Calculated properties

Sc2GaF9 in P-3m1 by r²SCAN => frequency of the most intense IR-active phonon 534 cm-1, integrated intensity of the strongest infrared absorption band 1452 km/mol, total infrared absorption intensity 5355 km/mol, largest ωLO among the polar modes 686 cm-1
CaEr2S4 in Pnma by r²SCAN => frequency of the most intense IR-active phonon 197 cm-1, integrated intensity of the strongest infrared absorption band 969 km/mol, total infrared absorption intensity 3412 km/mol, largest ωLO among the polar modes 341 cm-1
Cs2NaCo(CN)6 in P21/c by r²SCAN => frequency of the most intense IR-active phonon 2181 cm-1, integrated intensity of the strongest infrared absorption band 317 km/mol, total infrared absorption intensity 1777 km/mol, largest ωLO among the polar modes 2186 cm-1
orthorhombic MgCd3O4 in Cmmm by r²SCAN => frequency of the most intense IR-active phonon 245 cm-1, integrated intensity of the strongest infrared absorption band 1219 km/mol, total infrared absorption intensity 5088 km/mol, largest ωLO among the polar modes 533 cm-1